Computed values

When ordered K$_{0.5}$Li$_{0.5}$HgF$_{4}$ in P-1, triclinic is calculated with r²SCAN, the EFG tensor eigenvalue V$_{zz}$ for Hg is 23.7 ×10²¹ V/m², the EFG asymmetry parameter η at the Hg site is 0.32, the Hg quadrupolar coupling magnitude is 222 MHz and the highest nuclear quadrupole resonance frequency of mercury is 113 MHz.